{"formula": "Zr2Cd", "sg": "I4/mmm, tetragonal", "case": "structure optimized with r2SCAN", "xc": "PBEsol + Boltzmann transport with a constant mean free path", "remark": "the same calculation in r2SCAN missed its lab check; a component's sign depends on the scattering that is assumed", "ordinary weak-field Hall coefficient at 295 K (negative if electron-like) (field along a) [×10⁻¹⁰ m³/C]": 3.54, "ordinary weak-field Hall coefficient at 295 K (negative if electron-like) (field along c) [×10⁻¹⁰ m³/C]": -0.818, "ordinary weak-field Hall coefficient at 295 K (negative if electron-like) (averaged over directions) [×10⁻¹⁰ m³/C]": 2.09}
{"formula": "neutral Lu atom interacting with a neutral Pt atom in vacuum", "case": "lowest-energy state found, zero impact parameter, as a function of c.m. collision energy", "xc": "scalar-relativistic MP2", "remark": "not checked against measurements; lacks spin-orbit coupling, which matters here", "distance of closest approach (at 30 eV) [Å]": 1.424, "distance of closest approach (at 100 eV) [Å]": 1.199}
{"formula": "amorphous SiO2 with 4.1 OH per nm²", "case": "reaction O-H* + Ru(dmbd)(CO)3 → O-Ru(CO)3(dmbd·H)* (Ru(dmbd)(CO)3 = tricarbonyl(2,3-dimethylbutadiene)ruthenium) at a full inhibitor layer of trimethoxy(propyl)silane (bound by Si(nPr)(OMe)3 + H* → SiC5H13O2* + CH4O; 2.8 per nm²), less one molecule per cell,, 1.45 nm² cell, gas at 10 Pa", "xc": "transition-state theory on r2SCAN+rVV10", "remark": "not checked against measurements; an unconfirmed saddle; one patch of a glass that a learned potential made; the product can fall back, so it assumes a further step that takes 1 s; the slab has a lower form; with estimated vibrations", "log10 of the net rate per site in s⁻¹, ignoring competing reactions (150 °C)": -20.3, "log10 of the net rate per site in s⁻¹, ignoring competing reactions (250 °C)": -19.6, "log10 of the net rate per site in s⁻¹, ignoring competing reactions (350 °C)": -19.1}
{"formula": "Ti-substituted SrTiO3 perovskite (1 Ti replacing Sr, 1 Sr vacancy, 4-f.u. cell)", "case": "stress-free P1 cell, most stable ordering found, pseudocubic frame with a ≤ b ≤ c", "xc": "LDA", "remark": "not checked against measurements", "lattice constant a [Å]": 3.717, "lattice constant b [Å]": 3.899, "lattice constant c [Å]": 3.958, "volume per formula unit [Å³]": 57.18, "mean bond angle at the anions that join octahedra [degrees]": 158.1, "largest deviation of a cell angle from 90° [degrees]": 3.5}
{"formula": "PtAl2 (platinum dialuminide)", "sg": "Fm-3m, cubic", "case": "F_i diffusion, P_F2 = 1 bar, hypothetical dilute solution with compound formation suppressed", "xc": "r2SCAN + harmonic transition-state theory", "remark": "not checked against measurements; a lower, broken-up form of the interstitial isn't counted; one hop wasn't confirmed by a DFT saddle, so a barrier may be higher; in at least one functional the barrier is too small to resolve; beyond the dilute limit, so only a formal value", "log10 of the permeability in atoms/(m s) (100 °C)": 38.4, "log10 of the permeability in atoms/(m s) (400 °C)": 29.4, "log10 of the permeability in atoms/(m s) (800 °C)": 25.3}
{"formula": "Hf0.5Zr0.5O2 (polar orthorhombic Pca2₁) doped with Co on 3.12% of the cation sublattice and charge-balanced by vacancies on 1.56% of O sites", "case": "zero pressure, one Zr16Hf15CoO63 SQS", "xc": "r2SCAN", "mean static permittivity (at fixed strain)": 23.6, "static permittivity along the long axis a (at fixed strain)": 20.5, "static permittivity along b (at fixed strain)": 25.2, "static permittivity along the polar axis c (at fixed strain)": 25.2}
{"formula": "RP Ca2ZrO4", "case": "(001) film at 0% biaxial strain, space group Pbca, the ideal Ruddlesden-Popper cell's axes a ≤ b, single domain at 0 K and fixed strain", "xc": "PBEsol", "remark": "not checked against measurements", "mean static permittivity": 22.1, "static permittivity normal to the film": 15.4, "static permittivity along a": 25.5, "static permittivity along b": 25.5, "static permittivity along c": 15.4}
{"formula": "dissociation of adsorbed SiCl2F2 into adsorbed SiCl2F and adsorbed F on the Si-terminated (021) surface of C49-TiSi2 (indexed with a < c < b)", "xc": "optB88-vdW//rev-vdW-DF2", "remark": "not checked against measurements", "reaction energy (each species adsorbed separately) [eV]": -0.50}
{"formula": "Al-terminated L12 Al3Sc(100) with one adsorbed C atom per cell", "case": "surface unit cell of area 134 Å²", "xc": "r2SCAN", "remark": "not checked against measurements", "fraction of reflected electrons that keep their in-plane wavevector": 0.50, "fraction of electrons reflected into another band": 0.26}
{"formula": "adsorbate-free (10-10) surface of wurtzite-type ZnO", "case": "reaction WF6 → WF5* + F* (dissociative adsorption), surface supercell of 1.34 nm²", "xc": "RPBE//r2SCAN+rVV10", "remark": "not checked against measurements", "adsorption energy before reaction (negative if bound) [eV]": -0.45, "reaction energy (from the separated reactants to the product) [eV]": -0.72}
{"formula": "GaN", "sg": "P63mc", "case": "extrinsic stacking fault on (0001)", "xc": "r2SCAN", "expansion normal to the fault [Å]": 0.013, "step in an electron's potential energy across the fault (going towards the cation face) [eV]": -0.287}
{"formula": "cubic indium oxide", "case": "Ca_In center, C2 site of the In sublattice, net charge -1, 1x10^20 defects per cm^3, ignoring scattering by free electrons and holes", "xc": "PBEsol (partly with r2SCAN force constants) + T-matrix and Boltzmann transport", "remark": "the same calculation in r2SCAN missed its lab check on dopants that give free carriers; the defect's scattering is probably a little low", "lattice thermal conductivity at 200 K [W/(m K)]": 20.6, "lattice thermal conductivity at 400 K [W/(m K)]": 8.92, "lattice thermal conductivity at 600 K [W/(m K)]": 5.95}
{"formula": "gas-phase dissociative electron attachment e⁻ + In(CH2Ph)Cl2 → In(CH2Ph)Cl + Cl⁻", "xc": "r2SCAN-D4//ωB97X-D3(BJ)", "remark": "not checked against measurements", "thermochemical threshold energy at 0 K [eV]": 0.09}
{"formula": "dissociative ionization of gaseous Co(OH)2 by electron impact to give Co(OH) + OH⁺ + 2 e⁻", "xc": "PBE0-D3(BJ)//ωB97X-D3(BJ)", "remark": "not checked against measurements", "thermochemical threshold energy at 0 K [eV]": 17.19}
{"formula": "B2H6 on an otherwise clean Co(0001) surface", "case": "coverage 1.19 per nm², reacted: split into B2H5 (on Co) and H (on Co), 2 B-H bonds opened", "xc": "r2SCAN+rVV10", "remark": "this method missed its lab check", "reactive adsorption energy from the gas (negative if exothermic) [eV]": -2.59}
{"formula": "gas-phase reaction [BeEt2]2 → 2 BeEt2", "xc": "CCSD(T)//PBE0-D3(BJ)", "remark": "not checked against measurements", "dissociation enthalpy at 298 K [kJ/mol]": 100.7}
{"formula": "polar orthorhombic (Pca21) Hf0.5Zr0.5O2 with Ti on 25% of the cation sites", "case": "stress-free, one quasi-random Hf12Zr12Ti8O64 cell, uniform polarization reversal with oxygen crossing the cation planes, through Pbcm", "xc": "HSE06 on r2SCAN+rVV10 geometries", "remark": "not checked against measurements", "switching barrier [meV per formula unit]": 132.0}
{"formula": "gaseous Mg(dmamp)2", "case": "dmamp: 1-dimethylamino-2-methyl-2-propoxo", "xc": "PBE0-D3(BJ)", "dipole moment [D]": 3.52, "HOMO energy [eV]": -6.14, "calculated HOMO-LUMO gap [eV]": 5.76, "zero-point energy [kJ/mol]": 1050.3, "standard entropy at 298 K [J/(mol K)]": 617, "harmonic wavenumber of the strongest infrared band [cm-1]": 3007}
{"formula": "SiO2 on Si(001) under 1.5% biaxial compression", "case": "Si atom (bonded to 3 O at 1.63 to 1.64 Å and 1 Si at 2.43 Å; 1.4 Å into the amorphous SiO2 from the interface) in a stack", "xc": "r2SCAN ΔSCF on HSE06 geometries", "remark": "atoms' shifts narrowly missed their lab check; one small model of the interface; the frozen core made Si's shifts 12% too large in test molecules; includes this model's interface dipole", "core-level Si 2p binding-energy shift (relative to the mean line inside the Si) [eV]": 3.17}
{"formula": "diamond (carbon)", "case": "As_C–Vac_C pair, charge -1, atom: C with 3 C at 1.51 to 1.55 Å and 1 As at 1.99 Å, 2.0 Å from the defect", "xc": "r2SCAN ΔSCF", "remark": "such values missed their lab check", "core-level C 1s binding-energy shift (relative to the perfect crystal) [eV]": -2.26, "initial-state part of the C 1s shift (relative to the perfect crystal) [eV]": -1.93, "final-state (screening) part of the C 1s shift (relative to the perfect crystal) [eV]": -0.33}
{"formula": "Cu(110) surface carrying 2.8 adsorbed bromine atoms per nm², with no termination before adsorption", "case": "cell area 0.72 nm²", "xc": "r2SCAN+rVV10", "remark": "this method missed its lab check on level shifts", "work function [eV]": 5.23, "change in work function from the unmodified surface [eV]": 0.68}
{"formula": "the gas-phase dissociative electron attachment e⁻ + Sn(tBu)(NMe2)2 → Sn(tBu)(NMe2)⁻ + NMe2", "xc": "PBE0-D3(BJ)//ωB97X-D3(BJ)", "remark": "not checked against measurements", "thermochemical threshold energy at 0 K [eV]": 0.50}
{"formula": "Ba-doped SrTiO3 perovskite (4 Ba replacing Sr per 8 f.u.)", "case": "one quasi-random cell, (001) film at +1% biaxial strain, space group Ama2, pseudocubic axes a ≤ b, single domain at 0 K and fixed strain", "xc": "PBEsol", "remark": "the same calculation in r2SCAN+rVV10 missed its lab check; for one orientation of the dopants; the cell is polar, so this may be a frozen ferroelectric's response; omits the quantum motion that keeps real SrTiO3 non-polar", "permittivity between fields of ±1 MV/cm (normal to the film)": 167, "polarization induced by 1 MV/cm (normal to the film) [μC/cm²]": 14.73, "energy density stored at 1 MV/cm (normal to the film) [J/cm³]": 5.68}
{"formula": "amorphous Ga-Zn mixed oxide with a molar Ga-to-Zn ratio of 5:1", "case": "O atom (bonded to 3 Ga; 3.14 Å from the defect) at an O vacancy holding one H (charge -1; as H on metal; the missing O was bonded to 2 Ga and 1 Zn; nearest metals Ga at 1.2 Å, Ga at 1.8 Å, Zn at 2.5 Å, Ga at 3.3 Å and Ga at 3.3 Å)", "xc": "r2SCAN", "remark": "such values missed their lab check; a learned potential made the glass; metals trap two of the electrons, and in HSE06 such forms are almost never as stable as charge +1", "quadrupole coupling C_Q of ¹⁷O [MHz]": 6.70, "field-gradient asymmetry η": 0.47}